With rev-vdW-DF2, we obtain for the reaction MoCp2* → Mo(Cp)* + (Cp)* on Mo/N-terminated β-Mo2N(001) a breaking Mo-C bond distance at the TS of 3.39 angstrom, an absolute value of the transition-state imaginary frequency, frozen slab of 137 cm^-1, a net Bader charge of the adsorbate at the transition state of -0.72 e and a change in forward activation energy on including zero-point energy of -0.07 eV.
Calculations on an O atom (bonded to 3 In and 1 Ga; 3.78 Å from the defect) at interstitial H (charge +1; as a hydroxyl; nearest metals Ga at 2.4 Å, Ga at 2.5 Å, Zn at 2.7 Å, Ga at 3.0 Å and Ga at 3.1 Å) in amorphous InGaZnO4 with LAK on r2SCAN geometries (remark: such values missed their lab check; a learned potential made the glass) yield a nuclear quadrupole coupling constant C_Q of ¹⁷O of -1.97 MHz.
Calculations on the gas-phase dissociative electron attachment e⁻ + InF3(NCMe) → InF3⁻ + MeCN (NCMe: acetonitrile) with B2GP-PLYP-D3(BJ)//ωB97X-D3(BJ) (remark: not checked against measurements) yield a thermodynamic threshold energy at 0 K of -1.32 eV.
Calculations on the (110) surface of TiSi [Pnma] (outer planes as cut: Ti/Ti/Si/Si at depths of 0.0/0.5/0.9/1.2 Å, axes: 6.5 × 3.6 × 5.0 Å) with optB88-vdW//rev-vdW-DF2 (remark: not checked against measurements) yield a surface formation energy (at mid-range chemical potentials) of 2.43 J/m^2.